Calculated properties

r2SCAN+rVV10 predicts that the W4Mn (100) surface [No. 87] (6.9 Å thick) has a magnetic moment of 0.60 μB/atom.

HSE06 predicts that GaAl4As4Sb [No. 8] has a theoretical band gap of 1.02 eV.